Within GGA-PBEsol, the (10$\bar{1}$0) facet of HfOsAs [P$\bar{6}$2m] (16.9 Å film) is found to have a mean distance to the nearest neighbour of 2.555 Å, a distance between the film's outermost nuclei of 15.50 Å and a shortest distance between two atoms of 2.435 Å.
Within LDA, the (001) facet of Ni$_4$Au$_2$Si$_7$ [C2/m] (22.4 Å film) is found to have a density of states within about 0.2 eV of the Fermi level of 0.320 states/eV per atom.
A Nb substitutional on W ($\mathrm{Nb_{W}}$) in TaWS$_4$ [P$\bar{6}$m2] (1 in 4) was studied in r2SCAN+rVV10, where its density of states within about 0.4 eV of the Fermi level equals 0.437 states/eV per atom.
Within r²SCAN, a Ca substitutional on Sc ($\mathrm{Ca_{Sc}}$) in ScCrS$_3$ [R$\bar{3}$] (1 in 6) is found to have a net spin moment of the cell of 17 μB and a largest spin moment on one atom of 2.873 μB.